{"formula": "NbTaScYO₈", "sg": "P2", "xc": "DFT-PBEsol", "volume [Å³ per atom]": 12.0}